First-principles data

the Al4Mo2Er (1 1 0) surface (I4/mmm) was studied in r2SCAN meta-GGA, where its H2O adsorption energy using the regularized-restored SCAN (r²SCAN) functional equals -0.96 eV, its NH3 adsorption energy using the regularized-restored SCAN (r²SCAN) functional equals -1.17 eV and its r2SCAN adsorption energy difference (H2O minus NH3) equals 0.217 eV.
Within r2SCAN meta-GGA, the 4H-elemental silver (0001) surface (P63/mmc) is found to have a H2O adsorption energy using the regularized-restored SCAN (r²SCAN) functional of -0.23 eV, a NH3 adsorption energy using the regularized-restored SCAN (r²SCAN) functional of -0.39 eV and a r2SCAN adsorption energy difference (H2O minus NH3) of 0.151 eV.
Within r2SCAN meta-GGA, the (110) surface of MgRu2P (Fm-3m) (slab: large) is found to have a H2O adsorption energy using the regularized-restored SCAN (r²SCAN) functional of -0.84 eV, a NH3 adsorption energy using the regularized-restored SCAN (r²SCAN) functional of -0.94 eV and a r2SCAN adsorption energy difference (H2O minus NH3) of 0.104 eV.
Within r2SCAN meta-GGA, the AlGaCo (1 0 1) surface (Pnma) is found to have a H2O adsorption energy using the regularized-restored SCAN (r²SCAN) functional of -0.88 eV, a NH3 adsorption energy using the regularized-restored SCAN (r²SCAN) functional of -1.19 eV and a r2SCAN adsorption energy difference (H2O minus NH3) of 0.307 eV.
The (001) surface of W2Al (P42/mnm) was studied in r2SCAN meta-GGA, where its H2O adsorption energy using the regularized-restored SCAN (r²SCAN) functional equals -0.95 eV, its NH3 adsorption energy using the regularized-restored SCAN (r²SCAN) functional equals -1.35 eV and its r2SCAN adsorption energy difference (H2O minus NH3) equals 0.399 eV.
the Rh5ZrY4 (1 1 0) surface (P4/mmm) was studied in r2SCAN meta-GGA, where its H2O adsorption energy using the regularized-restored SCAN (r²SCAN) functional equals -0.96 eV, its NH3 adsorption energy using the regularized-restored SCAN (r²SCAN) functional equals -1.04 eV and its r2SCAN adsorption energy difference (H2O minus NH3) equals 0.081 eV.
The (100) surface of rock-salt BaO (Fm-3m) was studied in r2SCAN meta-GGA, where its H2O adsorption energy using the regularized-restored SCAN (r²SCAN) functional equals -0.75 eV.
Within r2SCAN meta-GGA, the CuCo3Dy3 (0 1 0) surface (Cmcm) (slab: large) is found to have a H2O adsorption energy using the regularized-restored SCAN (r²SCAN) functional of -1.16 eV, a NH3 adsorption energy using the regularized-restored SCAN (r²SCAN) functional of -1.10 eV and a r2SCAN adsorption energy difference (H2O minus NH3) of -0.063 eV.
the SnIr7 (1 1 1) surface (Fm-3m) was studied in r2SCAN meta-GGA, where its H2O adsorption energy using the regularized-restored SCAN (r²SCAN) functional equals -0.47 eV, its NH3 adsorption energy using the regularized-restored SCAN (r²SCAN) functional equals -1.15 eV and its r2SCAN adsorption energy difference (H2O minus NH3) equals 0.681 eV.
Within r2SCAN meta-GGA, the Sn2Co2Fe (0 1 0) surface (Pmma) is found to have a H2O adsorption energy using the regularized-restored SCAN (r²SCAN) functional of -0.52 eV, a NH3 adsorption energy using the regularized-restored SCAN (r²SCAN) functional of -0.92 eV and a r2SCAN adsorption energy difference (H2O minus NH3) of 0.397 eV.
Within r2SCAN meta-GGA, the Rh9Y4Si5 (0001) surface (R-3m) is found to have a H2O adsorption energy using the regularized-restored SCAN (r²SCAN) functional of -1.06 eV, a NH3 adsorption energy using the regularized-restored SCAN (r²SCAN) functional of -1.11 eV and a r2SCAN adsorption energy difference (H2O minus NH3) of 0.058 eV.
the Cu3SrO4 (0 0 1) surface (Cmmm) was studied in r2SCAN meta-GGA, where its H2O adsorption energy using the regularized-restored SCAN (r²SCAN) functional equals -0.85 eV, its NH3 adsorption energy using the regularized-restored SCAN (r²SCAN) functional equals -0.75 eV and its r2SCAN adsorption energy difference (H2O minus NH3) equals -0.096 eV.
Within r2SCAN meta-GGA, the (0001) surface of WRu3 (P63/mmc) (slab: large) is found to have a H2O adsorption energy using the regularized-restored SCAN (r²SCAN) functional of -0.65 eV, a NH3 adsorption energy using the regularized-restored SCAN (r²SCAN) functional of -1.05 eV and a r2SCAN adsorption energy difference (H2O minus NH3) of 0.40 eV.
Within r2SCAN meta-GGA, the Al4PdNi15 (1 1 5) surface (P4/mmm) is found to have a H2O adsorption energy using the regularized-restored SCAN (r²SCAN) functional of -0.50 eV, a NH3 adsorption energy using the regularized-restored SCAN (r²SCAN) functional of -0.90 eV and a r2SCAN adsorption energy difference (H2O minus NH3) of 0.396 eV.
Within r2SCAN meta-GGA, the Ni5Co4 (3 0 1) surface (I4/mmm) is found to have a H2O adsorption energy using the regularized-restored SCAN (r²SCAN) functional of -0.46 eV, a NH3 adsorption energy using the regularized-restored SCAN (r²SCAN) functional of -0.83 eV and a r2SCAN adsorption energy difference (H2O minus NH3) of 0.372 eV.
HgAg16Sr2 (R3m) was studied in r2SCAN meta-GGA, where its H2O adsorption energy using the regularized-restored SCAN (r²SCAN) functional equals -0.83 eV, its NH3 adsorption energy using the regularized-restored SCAN (r²SCAN) functional equals -0.86 eV and its r2SCAN adsorption energy difference (H2O minus NH3) equals 0.031 eV.